{"formula": "W on Si's site near the interface of SiO2 on Si3N4", "case": "1.2 Å into the amorphous SiO2 from interface 2, at a site bonded to 1 N + 3 O", "xc": "HSE06", "remark": "one site in one model; a metastable level; includes a wider rearrangement of the stack; not converged with the cell's size; this method missed its lab check", "(-1/-2) charge transition level above the a-Si₃N₄ VBM [eV]": 3.44, "(-1/-2) charge transition level below the CBM of amorphous Si₃N₄ [eV]": 1.00, "(-1/-2) charge transition level above the a-SiO₂ VBM [eV]": 5.78, "(-1/-2) charge transition level below the CBM of amorphous SiO₂ [eV]": 1.69}